Simulation summary

crystal; system; theory; remark; lg(k/s⁻¹), adsorbed state → TS, at 800 °C; lg(k/s⁻¹), adsorbed state → TS, at 1000 °C
H/Si(001)-(2×1), H-covered everywhere but the reaction site; reaction SiHCl3(g) → SiHCl2* + Cl* (dissociative adsorption) at the two atoms of one dimer (bare Si and bare Si), surface cell area 2.36 nm²; transition-state theory on r²SCAN+rVV10; this method missed its lab check on barriers; 11.0; 11.1